Simulation summary

At the DD-r2SCAN level, the Ti_Hf-Ca_Hf complex in m-hafnium oxide (in its lowest form at each charge) (remark: the pair may not be bound; its two charges lie on unlike sites or axes; not checked against measurements) shows a trap level Et − Ev (2-/3-) of 4.75 eV, a linear pressure coefficient of ε(-2/-3) − E_VBM of 28 meV/GPa and a d[EC − ε(-2/-3)]/dP of -20 meV/GPa.